DFT results

At the r2SCAN+SOC level, the (110) facet of Ca₂BiAs (space group P4/mmm) (5.0 Å thick) shows a work function of 3.60 eV. At the PBEsol level, a neutral Se vacancy in a sheet of Zr2TiSe6 (36-atom cell) shows a work function of 5.12 eV.